rock-salt NbC (Fm-3m), dilute Re solute
functional: r²SCAN
E_sol(Re_Nb): 1.55 eV
solution energy of Re on the Nb site at saturation: 1.68 eV
Re_Nb defect relaxation volume ΔV_rel: -2.7 Å3
solute–vacancy binding energy of Re substituting for Nb: 0.43 eV